Calculated properties

Formula  System  Method  Remark  Quadrupole coupling C_Q of ⁶⁷Zn [MHz]
amorphous InGaZnO4 (cooled at 3 K/ps)  Zn atom (bonded to 4 O at 1.89 to 2.06 Å), defect-free, quenched sample 1  LAK on r²SCAN geometries  such values missed their lab check; a learned potential made the glass  -23.8